First-principles data

Task: estimate the rev-vdW-DF2 result for Bi3InTe6 [R3m, #160].
Answer: calculated energy band gap 0.00 eV